DFT results

ordered FeIr2Ga0.5Al0.5 [P4/mmm]
functional: LDA
remark: without LO-TO splitting
highest zone-center phonon frequency: 349 cm⁻¹

MgAgP [P4/nmm]
functional: PET-OMat-S (machine-learned potential)
remark: without LO-TO splitting
highest zone-center phonon frequency: 323 cm⁻¹

CaMgAg2Al2 [P-3m1]
functional: SevenNet-0 (machine-learned potential)
remark: doubtful: it relaxed to a cell whose proportions differ from the given one's by over 8%; without LO-TO splitting
highest zone-center phonon frequency: 245 cm⁻¹

KTlAu2I4 [I222]
functional: PET-OMAD-S (machine-learned potential)
remark: without LO-TO splitting
highest zone-center phonon frequency: 192 cm⁻¹

ZnAl2HfN4 [I-42m]
functional: optPBE-vdW
remark: without LO-TO splitting
highest zone-center phonon frequency: 732 cm⁻¹

C2H2N2S2 [Pbca], 4.5 GPa
functional: r2SCAN+D3(BJ)
remark: doubtful: the cells may differ in a second way, such as a distortion that only some of them made, so their differences needn't come from the stated change; without LO-TO splitting
highest zone-center phonon frequency: 3224 cm⁻¹

NaLiZnTe2 [I-4m2]
functional: LDA
remark: without LO-TO splitting
highest zone-center phonon frequency: 376 cm⁻¹

Pb6SiSe8 [F-43m]
functional: MACE-MPA-0 (machine-learned potential)
remark: without LO-TO splitting
highest zone-center phonon frequency: 384 cm⁻¹

Cd4MgS5 [I-4m2]
functional: PET-MAD-S 1.6+D3(BJ) (machine-learned potential)
remark: without LO-TO splitting
highest zone-center phonon frequency: 365 cm⁻¹

C12H8AgN5O3 [C2], 4 GPa
functional: MACE-MPA-0+D3(BJ) (machine-learned potential)
remark: doubtful: it relaxed to a cell whose proportions differ from the given one's by over 8%; without LO-TO splitting
highest zone-center phonon frequency: 3207 cm⁻¹

Ga4AlInN6 [Cmmm], -0.8% [001] uniaxial strain
functional: GGA-PBEsol
remark: without LO-TO splitting
highest zone-center phonon frequency: 699 cm⁻¹

Ir7Ag [Fm-3m]
functional: MACE-MPA-0 (machine-learned potential)
remark: without LO-TO splitting
highest zone-center phonon frequency: 203 cm⁻¹